Q: What does DFT-r2SCAN give for YAgF4 in Cm?
A: The net magnetization is 0.00 μB per atom.

Task: estimate the B3LYP result for Pt7GaO15F in R3.
Answer: net magnetization 0.00 μB per atom